First-principles data

| crystal | symmetry | functional | average bond length from Sc to its 7 closest atoms [Å] |
|---|---|---|---|
| lanthanum scandium oxide | C2/m | LDA | 2.293 |